Simulation summary

HSE12+SOC gives Ti3Mo (P4/nmm) an atomic volume of 16.8 Å³/atom.